{"compound": "YIn2ScN4", "space_group": "Pmm2", "system": "using the ScGa2YN4 cell parameters", "method": "HSE06", "nearest-neighbor distance averaged over all atoms [Å]": 2.044, "average distance from the In site to its 4 nearest neighbors [Å]": 2.074}
{"compound": "SrBi2O6", "space_group": "P-31m", "system": "+3% uniaxial strain along [11-20], other dimensions held", "method": "r2SCAN", "nearest-neighbor distance averaged over all atoms [Å]": 2.178, "smallest first-neighbour distance of oxygen [Å]": 2.126, "longest O–neighbour distance in the first coordination sphere [Å]": 2.146}
{"compound": "L12 SnPt3", "space_group": "Pm-3m", "system": "+2% strain along [111], no Poisson relaxation", "method": "r2SCAN", "nearest-neighbor distance averaged over all atoms [Å]": 2.846, "smallest first-neighbour distance of platinum [Å]": 2.846, "longest Pt–neighbour distance in the first coordination sphere [Å]": 2.884}
{"compound": "LuTiTaO6", "space_group": "P-31c", "system": "on the lattice of LaTiTaO6", "method": "HSE06", "nearest-neighbor distance averaged over all atoms [Å]": 2.035, "average distance from the Lu site to its 6 nearest neighbors [Å]": 2.389}
{"compound": "RhZn2Ga", "space_group": "P21/m", "system": "+1% biaxial strain in the (001) plane, other dimensions held", "method": "r2SCAN", "nearest-neighbor distance averaged over all atoms [Å]": 2.510, "smallest first-neighbour distance of zinc [Å]": 2.439, "longest Zn–neighbour distance in the first coordination sphere [Å]": 2.901}
{"compound": "CoTa7", "space_group": "Im-3m", "system": "using the V7Co cell parameters", "method": "r2SCAN", "nearest-neighbor distance averaged over all atoms [Å]": 2.544, "average distance from the Ta site to its 8 nearest neighbors [Å]": 2.544}
{"compound": "USbBi", "space_group": "P4/nmm", "system": "+3.6% biaxial strain in the (100) plane, other dimensions held", "method": "PBEsol", "nearest-neighbor distance averaged over all atoms [Å]": 3.144, "smallest first-neighbour distance of bismuth [Å]": 3.127, "longest Bi–neighbour distance in the first coordination sphere [Å]": 3.898}
{"compound": "LuScMn4C4", "space_group": "F222", "system": "+3.6% biaxial strain in the (001) plane, other dimensions held", "method": "r2SCAN", "nearest-neighbor distance averaged over all atoms [Å]": 2.042, "smallest first-neighbour distance of carbon [Å]": 1.917, "longest C–neighbour distance in the first coordination sphere [Å]": 2.052}
{"compound": "Ta5MgO12", "space_group": "C2", "system": "using the MgV5O12 cell parameters", "method": "r2SCAN", "nearest-neighbor distance averaged over all atoms [Å]": 1.876, "average distance from the Ta site to its first coordination shell [Å]": 1.924}
{"compound": "IrCuCdGa", "space_group": "I-4m2", "method": "r2SCAN", "nearest-neighbor distance averaged over all atoms [Å]": 2.745, "a [Å]": 3.971, "lattice constant c [Å]": 7.584, "average distance from the Cd site to its 12 nearest neighbors [Å]": 2.766}
{"compound": "Rb6GaBAs4", "space_group": "C2", "system": "on the lattice of Cs6GaBAs4", "method": "HSE06", "nearest-neighbor distance averaged over all atoms [Å]": 2.808, "average distance from the Rb site to its first coordination shell [Å]": 3.872}
{"compound": "CdCo3Ca2", "space_group": "R-3m", "system": "120° magnetically ordered state", "method": "PBEsol", "nearest-neighbor distance averaged over all atoms [Å]": 2.718}
{"compound": "HgFeCd2Te4", "space_group": "Pmm2", "system": "+2.25% strain along [010], no Poisson relaxation", "method": "HSE06", "nearest-neighbor distance averaged over all atoms [Å]": 2.788, "smallest first-neighbour distance of mercury [Å]": 2.850, "longest Hg–neighbour distance in the first coordination sphere [Å]": 2.867}
{"compound": "ZnNi2Sc", "space_group": "P4/mmm", "system": "using the TiNi2Zn cell parameters", "method": "r2SCAN", "nearest-neighbor distance averaged over all atoms [Å]": 2.501, "average distance from the Sc site to its 14 nearest neighbors [Å]": 2.746}
{"compound": "MnFe3Ni8", "space_group": "Fmmm", "system": "+4.5% shear strain between [001] and [010]", "method": "PBEsol", "nearest-neighbor distance averaged over all atoms [Å]": 2.420, "smallest first-neighbour distance of manganese [Å]": 2.445, "longest Mn–neighbour distance in the first coordination sphere [Å]": 2.565}
{"compound": "GaInPAs", "space_group": "Pmm2", "system": "(001)-plane biaxial strain: +1.6%, cell clamped out of plane", "method": "HSE06", "nearest-neighbor distance averaged over all atoms [Å]": 2.496, "smallest first-neighbour distance of indium [Å]": 2.566, "longest In–neighbour distance in the first coordination sphere [Å]": 2.631}
{"compound": "Zn2NiO4", "space_group": "Imma", "system": "(010)-plane biaxial strain: -2.25%, cell clamped out of plane", "method": "r2SCAN", "nearest-neighbor distance averaged over all atoms [Å]": 1.891, "smallest first-neighbour distance of nickel [Å]": 1.847, "longest Ni–neighbour distance in the first coordination sphere [Å]": 1.907}
{"compound": "TiHfO4", "space_group": "P-4m2", "system": "using the HfSnO4 cell parameters", "method": "r2SCAN", "nearest-neighbor distance averaged over all atoms [Å]": 1.993, "average distance from the Ti site to its 4 nearest neighbors [Å]": 1.972}
{"compound": "Au2V", "space_group": "Immm", "system": "using the TaAu2 cell parameters", "method": "PBEsol", "nearest-neighbor distance averaged over all atoms [Å]": 2.779, "average distance from the V site to its 12 nearest neighbors [Å]": 2.871}
{"compound": "GaSCl", "space_group": "Amm2", "system": "(001)-plane biaxial strain: +1.5%, cell clamped out of plane", "method": "HSE06+D3", "nearest-neighbor distance averaged over all atoms [Å]": 2.147, "smallest first-neighbour distance of chlorine [Å]": 2.124, "longest Cl–neighbour distance in the first coordination sphere [Å]": 2.124}
{"compound": "AuSb3O6", "space_group": "P2/m", "system": "using the AuBi3O6 cell parameters", "method": "PBEsol", "nearest-neighbor distance averaged over all atoms [Å]": 2.107, "average distance from the Sb site to its first coordination shell [Å]": 2.411}
{"compound": "Ga6P4SbAs", "space_group": "C222", "system": "using the In6P4SbAs cell parameters", "method": "r2SCAN", "nearest-neighbor distance averaged over all atoms [Å]": 2.597, "average distance from the Ga site to its 4 nearest neighbors [Å]": 2.620}
{"compound": "GeSiO4", "space_group": "Fdd2", "system": "+3% strain along [001], no Poisson relaxation", "method": "r2SCAN", "nearest-neighbor distance averaged over all atoms [Å]": 1.639, "smallest first-neighbour distance of silicon [Å]": 1.613, "longest Si–neighbour distance in the first coordination sphere [Å]": 1.632}
{"compound": "Rb2LaYO4", "space_group": "P2/m", "system": "on the lattice of K2LaYO4", "method": "HSE06", "nearest-neighbor distance averaged over all atoms [Å]": 2.451, "average distance from the Rb site to its 6 nearest neighbors [Å]": 2.864}